Simulation summary

clean Si(001)-2×1, band of the C-H stretch of CH bonded to three Si (one mode per cell) at the reacting site after the step PH3(g) → PH2* + H* (at the two atoms of one dimer (bare Si and bare C)), 2.4 nm² cell / rev-vdW-DF2 (remark: not checked against measurements; the product may have lower forms) / per-cell infrared absorption intensity for light polarized normal to the surface: 0.1 km/mol